Calculated properties

PET-OMAD-S (machine-learned potential) run on orthorhombic Al5N3PAs (Imm2, No. 44) finished: min. optical phonon freq. at Γ (imag. as negative) = 76.45 cm^-1
SevenNet-l3i5 (machine-learned potential) run on B2CS (I-42d) finished: stiffness matrix element C44 = 186.6 GPa, Poisson's ratio (Hill) = 0.220, longitudinal sound speed in the polycrystalline material = 11.19 km s⁻¹, vt (polycrystal) = 6.709 km s⁻¹, Debye temperature ΘD from the average sound velocity = 1062 K
PBEsol+DMFT run on tetragonal LaCoGa5 (P4/mmm, No. 123) finished: largest lasting magnetic moment of any d shell in the paramagnetic regime = 0.096 μ_B, largest instantaneous d-shell magnetic moment = 1.386 μ_B, quasiparticle mass renormalization = 1.121
HSE06 run on rhombohedral Sr2BiCl (R-3m, No. 166) finished: calculated band-gap energy = 1.13 eV